Simulation summary

[r2SCAN+SOC] ordered LaPd2Ga0.5Al1.5 (space group P-4m2, no. 115), uniaxial strain ∥ [001]: -3.6%: V/N = 19.6 Å³/atom
[DFT (PBEsol)] ferroelectric LiTaO3 (space group R3c, no. 161), under uniaxial strain of +2% in the [1-100] direction, other dimensions fixed: theoretical energy gap = 3.59 eV [lab value: unstrained LiTaO3 (R3c): band gap = 4.7 eV]